Calculated properties

Crystal & Space group & Case & Functional & ε_∞ (scissor-corrected to the HSE06 gap) & Static dielectric constant with the band gap corrected to the HSE06 value \\
\hline
Föppl-structure lithium peroxide & - & - & PBEsol, with the gap widened to HSE06's & 2.7 & 8.6 \\
cubic antiperovskite Na3HTe & - & carriers: holes & PBEsol, with the gap widened to HSE06's & 4.2 & 11.5 \\
rhombohedral CaCdGe2O6 & R3 & carriers: electrons & PBEsol, with the gap widened to HSE06's & 3.8 & 13.0 \\
tetragonal potassium lithium selenide KLiSe & P4/nmm & carriers: electrons & PBEsol, with the gap widened to HSE06's & 3.7 & 8.0 \\
beta-gallium selenide & P6_3/mmc & carriers: electrons & PBEsol, with the gap widened to HSE06's & 6.5 & 8.6 \\